| Formula | System | Method | Remark | Result |
|---|---|---|---|---|
| W (110), bare | reaction Si(OH)(OtBu)3 → Si(OH)(OtBu)2* + OtBu* (Si(OH)(OtBu)3 = tris(tert-butoxy)(hydroxy)silane), lateral cell area 1.13 nm², under 10 Pa of gas | transition-state theory on optB88-vdW//r2SCAN+rVV10 | r2SCAN+rVV10 missed its lab check on sticking probabilities; crowded by its periodic images; the adsorbed molecule has a nearly broken bond; with estimated vibrations | log10 of the net turnover frequency in s⁻¹ at 150 °C, neglecting competing reactions 4.2; log10 of the net turnover frequency in s⁻¹ at 250 °C, neglecting competing reactions 4.2; log10 of the net turnover frequency in s⁻¹ at 350 °C, neglecting competing reactions 4.1; log10 of the net turnover frequency in s⁻¹ at 450 °C, neglecting competing reactions 3.6 |
| Al_i in amorphous Na₂Si₂O₅ | ε_F = E_g/2, referenced to the VBM | r2SCAN+rVV10 on r2SCAN geometries | not checked against measurements; a learned potential made the glass | q of the most stable charge state 3 e |